TM gives BaSr4Mg4 in I4/mmm (remark: doubtful) a density of states within about 0.2 eV of the Fermi level of 1.095 states/eV per atom.
rMS-RPBEl predicts that Cr2ScGe2 in I4/mmm, No. 139 has a formation energy of -0.36 eV per atom.
LDA predicts that AsFI2 in Cm (remark: doubtful) has a theoretical band gap of 1.86 eV.
MS2 predicts that NiAs-type ZrTe in P63/mmc, No. 194 (remark: doubtful) has a mean Fermi velocity of 3.222 10⁵ m/s.